DFT results

AgCuZnAlSe4 (I-4) by r2SCAN+rVV10, for its lowest face → surface energy 0.54 J/m², work function 5.66 eV